First-principles data

crystal	symmetry	method	result
ordered Ba0.5Sr0.5GaSi	P4mm	LDA	cell volume per atom 24.8 Å3/atom
LiYSTe	P3m1	HSE	calculated Eg^dir 3.349 eV
Hf3NbC2N2	P-6m2	r2SCAN+rVV10	electronic density of states near the Fermi level (within about 0.2 eV) 0.225 states/eV per atom
ZrVSn	I4/mmm	GGA-PBEsol	cell volume per atom 19.1 Å3/atom